PET-MAD-S 1.6 (machine-learned potential) predicts that a sheet of Pt3Se2S4 (remark: doubtful: the cell and its end members may not have kept one structure) has a mixing enthalpy ΔH_mix with respect to PtSe2 and PtS2 in the same 2D structure of 6.263 meV/atom.